Calculated properties

Q: What does HSE06 give for O_i near the HfO$_{2}$/GaN(0001) interface (5.4 Å into the GaN from interface 2, the N face, (000-1), of GaN against HfO2, bonded to 4 Ga at charge +2, bonded to 2 Ga + 1 N at charge 0) (remark: one site in one model; shallow levels aren't counted; includes a wider rearrangement of the stack; the defect moves or rebonds away from this site)?
A: The charge state with minimum formation energy at the GaN VBM is 2 e and the stable charge q at the GaN conduction-band edge Fermi level position is 0.00 e.

Task: estimate the HISS result for interstitial O near the interface of SiO2 on the polar faces of GaN (0.2 Å into the GaN from interface 1, the Ga face, (0001), of GaN against SiO2, bonded to 2 Ga + 1 N at charge +2, bonded to 3 Ga at charge -2) (remark: one site in one model; shallow levels aren't counted).
Answer: charge state with minimum formation energy at the GaN VBM 1 e and stable charge q at the GaN conduction-band edge Fermi level position -2 e

Q: What does HSE06 give for Si on Ga's site with added H near the interface of pseudomorphic Al0.25Ga0.75N on GaN(0001) (3.6 Å deep in GaN, interface 1, Ga-face (0001) GaN/Al$_{0.25}$Ga$_{0.75}$N) (remark: one site in one model; shallow levels aren't counted; the passivant doesn't stay bonded at the defect)?
A: The charge state with minimum formation energy at the GaN VBM is 2 e and the stable charge q at the GaN conduction-band edge Fermi level position is 0.00 e.

Q: What does HISS give for C on Ga's site with added H near the interface of Al2O3 on GaN(0001) (5.9 Å deep in GaN, interface 1, Ga-face (0001) GaN/Al$_{2}$O$_{3}$) (remark: one site in one model; shallow levels aren't counted; the passivant doesn't stay bonded at the defect)?
A: The charge state with minimum formation energy at the GaN VBM is 2 e and the stable charge q at the GaN conduction-band edge Fermi level position is 0.00 e.

Q: What does HSE06 give for an O vacancy with added NH near the interface of Al2SiO5 on GaN(0001) (0.8 Å into amorphous Al$_{2}$SiO$_{5}$ from interface 1 (Ga face, (0001), of GaN)) (remark: one site in one model; shallow levels aren't counted)?
A: The charge state with minimum formation energy at the GaN VBM is 2 e and the stable charge q at the GaN conduction-band edge Fermi level position is 0.00 e.

Task: estimate the HISS result for Ge on Ga's site near the interface of Si3N4 on the polar faces of GaN (3.2 Å into the GaN from interface 1, the Ga face, (0001), of GaN against Si3N4) (remark: one site in one model; shallow levels aren't counted).
Answer: charge state with minimum formation energy at the GaN VBM 1 e and stable charge q at the GaN conduction-band edge Fermi level position -1 e

Task: estimate the TASK result for a vacant N site close to the coherent, pseudomorphic Al$_{0.5}$Ga$_{0.5}$N/GaN(0001) interface (interface 2: N-polar GaN(000$\bar{1}$) against Al$_{0.5}$Ga$_{0.5}$N, site 6.1 Å into GaN with 4 Ga neighbours) (remark: one site in one model; shallow levels aren't counted).
Answer: charge state with minimum formation energy at the GaN VBM 1 e and stable charge q at the GaN conduction-band edge Fermi level position -1 e